Simulation summary

According to r²SCAN, the Gaᵢ–Cd_{Ga} complex in gallium mononitride (charge +2, atom: Ga with 4 N at 1.85 to 2.06 Å, 1 Cd at 2.40 Å and 3 Ga at 2.55 to 2.66 Å, part of the defect) has a ground-state partial charge on gallium from Bader analysis of 1.53 e and a Δq_Bader(Ga) relative to the pristine bulk of -0.08 e.